Computed values

Hg4SSeTe2 [P3m1] was studied in DFT (PBEsol), where its lowest zone-centre optic mode frequency (negative when imaginary) equals 16.47 cm-1.